First-principles data

Calculations on the (001) surface of InTe3 (P4/nmm) with r2SCAN+rVV10 yield a WF of 4.87 eV.
With r2SCAN meta-GGA, we obtain for a Ga5Hg4KS12(110) slab (P1, No. 1) (remark: perhaps lowered by a distortion) a surface energy of 0.38 J/m^2.